First-principles data

| Crystal | Symmetry | System | Functional | Result | observed |
|---|---|---|---|---|---|
| MgBeSn2P4 | I-4 | (102)-oriented surface | DFT (r2SCAN) | surface energy γ 0.89 J/m^2 | - |
| Sc3Zr5N8 | R-3m | - | DFT (r2SCAN) | enthalpy of formation -2.06 eV atom⁻¹ | - |
| Ca6TiO8 | Fm-3m | - | DFT (r2SCAN) | density ρ 3.31 g/cm3; energy relative to competing phases 15 meV atom⁻¹; cohesive energy E_c 5.94 eV atom⁻¹ | - |
| Ti6O7 | R-3 | - | DFT (r2SCAN) | cell volume per atom 10.0 Å^3/atom | - |
| Ru2ZrAl | P4/mmm | (001)-oriented surface | DFT (r2SCAN) | surface energy γ 2.52 J/m^2 | - |
| CaGaI3 | Pnma | - | DFT (r2SCAN) | net spin moment 0.00 Bohr magnetons per atom | - |
| Ba23Sr6BeO30 | P1 | - | PBE0 | calculated band gap 4.32 eV | - |
| quartz-type GeO2 | - | - | hybrid DFT (HSE06) | calculated smallest direct gap 5.52 eV | band gap 6.6 eV (hexagonal, quartz type) |
| Pt4B3 | C2/c | (10-1)-oriented surface | the study of adsorption in HSE06 (starting from r²SCAN's structures) | energy of hydrogen adsorption with the Heyd–Scuseria–Ernzerhof (HSE06) functional -0.97 eV | - |
| LaBiNiGeO6 | R3 | - | r²SCAN+U | net spin moment 0.00 Bohr magnetons per atom | - |
| Zn2SnSiP4 | I-4 | - | hybrid DFT (HSE06) | calculated band gap 1.93 eV | - |
| ZrPdAgAu | Pmn21 | (012) surface | DFT (r2SCAN) | surface energy γ 1.36 J/m^2 | - |